Computed values

Calculations on tetragonal ZrO₂(001) on top of orthorhombic Ca₃VN₃(100) with r²SCAN+rVV10 with HSE06 band edges yield a VBO (film relative to the substrate) of -4.37 eV and a CBO (film relative to the substrate) of -0.59 eV.
Calculations on the hexagonal V₂AlC(0001)/tetragonal TeO₂(101) interface with r²SCAN+rVV10 (remark: this method failed a lab check: work of separation) yield an ideal work of separation (W_sep) of 4.16 J m⁻².
With r²SCAN+rVV10, we obtain for the monoclinic Nb₆C₅(110)/monoclinic GeS₂(001) interface a minimum interfacial distance of 2.13 Å and a dipole-induced potential shift at the interface of -1.85 eV.
With a dielectric-dependent hybrid + spin-orbit coupling, we obtain for the interface of KNbO₃ with LaAl₀.₂₅Sc₀.₇₅O₃ (substrate: LaAl₀.₂₅Sc₀.₇₅O₃(001)) a VBO (first layer relative to the second layer) of 0.110 eV, a computed bandgap of the first layer of 2.904 eV and a computed bandgap of the second layer of 6.285 eV.
Calculations on FePd/a-ZrO₂ with r²SCAN with HSE06 band edges (remark: a learned potential made the glass; doubtful) yield a barrier height Φ_Bp of 3.316 eV.
With r²SCAN+rVV10 with HSE06 band edges, we obtain for rhombohedral MgPSe₃(0001) on top of monoclinic Nb₂O₅(100) a VBO (film relative to the substrate) of 2.01 eV and a CBO (film relative to the substrate) of 0.91 eV.
Calculations on crystalline AgTi/a-HfSiO₄, interfacial oxygen 2 nm⁻² with r²SCAN with HSE06 band edges (remark: a learned potential made the glass; doubtful) yield a barrier height Φ_Bp of 4.779 eV.
With DFT-r2SCAN, we obtain for Er3Si5 on Si(111), with segregated Li an interfacial energy of 0.40 J m⁻².
With r²SCAN with HSE06 band edges, we obtain for NbIr₃ in contact with ZnO(0001̄) (remark: this method failed its lab check) a barrier height Φ_Bn of 0.88 eV and a barrier height Φ_Bp of 1.61 eV.
With r²SCAN+rVV10 with HSE06 band edges, we obtain for Cr(110) on an InTaO₄(010) substrate a barrier height Φ_Bn of 1.10 eV.
Calculations on the interface of β-AlGaO₃ with β-Al₁.₂₅In₀.₂₅Ga₀.₅O₃ (substrate: β-Ga₂O₃(2̄01)) with a dielectric-dependent hybrid + spin-orbit coupling (remark: this method failed a lab check: barrier for holes) yield a VBO (first layer relative to the second layer) of -0.066 eV.
With r²SCAN+rVV10, we obtain for the SiC(110) (F4̄3m)/cubic SrTiO₃(110) interface an ideal work of separation (W_sep) of 2.33 J m⁻², a minimum interfacial distance of 1.70 Å and a dipole-induced potential shift at the interface of 2.13 eV.
With r²SCAN+rVV10, we obtain for the trigonal Ta₂C(011̄1)/cubic GaP(110) interface (remark: this method failed a lab check: work of separation) an ideal work of separation (W_sep) of 2.09 J m⁻².
With r²SCAN+rVV10, we obtain for Fe(110) on a N-ended tungsten carbide-structured TaN(101̄2) substrate a separation between the metal and substrate slabs of 1.40 Å.
Calculations on Mo(110) on a β-gallia-structured Al₂O₃(100) substrate with r²SCAN+rVV10 yield a separation between the metal and substrate slabs of 2.40 Å.
With r²SCAN+rVV10 with HSE06 band edges, we obtain for orthorhombic GeS(100) with an orthorhombic Ga(100) overlayer (remark: this method failed a lab check: a barrier's change between two metals on one substrate) a barrier height Φ_Bn of 0.78 eV and a barrier height Φ_Bp of 0.91 eV.